Computed values

HSE06 gives Ge substituting for In (site 1 of 2) in TaPt12In3 in P4/mmm (1 in 6) a density of states within about 0.4 eV of the Fermi level of 0.349 states/eV per atom.
r2SCAN predicts that LaPtGa2Ge in Fmm2 has a lattice constant c of 10.53 Å, a density of 9.014 g/cm³, a mean distance to the nearest neighbour of 2.608 Å, a mean distance from Ga to its 4 nearest neighbours of 2.610 Å and a mean distance from Ge to its 4 nearest neighbours of 2.666 Å.